| Crystal | Space group | Case | Functional | Result | expt. |
|---|---|---|---|---|---|
| rutile SnO2 | P42/mnm | +1% uniaxial strain along [100] | DFT (PBEsol) | c lattice constant 3.212 Å; ρ 6.814 g/cm3; mean NN distance 2.071 Å; shortest O–neighbor distance in the first coordination shell 2.071 Å; distance from O to its farthest first-shell neighbor 2.073 Å; mean strain normal to the load axis -0.379 % | unstrained SnO2 (cassiterite, P42/mnm): density 6.99 g/cm³ (pure material); unstrained SnO2 (rutile, P42/mnm): a = 4.737, c = 3.186 Å (low temperature) |
| W2Mn3Si | P63/mmc | ISPIN = 1 | DFT (PBEsol) | density of states N(E) averaged over approximately E_F ± 0.4 eV 1.536 states/eV per atom; energy relative to the FM-initialized state 67.60 meV per Mn atom | - |
| ScInN2 | R-3m | - | DFT-LDA | lowest zone-centre optic mode frequency (negative when imaginary) 137.0 cm⁻¹; average electronic part of the relative permittivity 8.972; directionally averaged long-wavelength refractive index 2.995; signed birefringence (n_ε − n_ω) -0.091 | - |
| CaCuOTe | Pmmm | - | SevenNet-l3i5 (machine-learned potential) | lowest zone-centre optic mode frequency (negative when imaginary) -147.3 cm⁻¹ | - |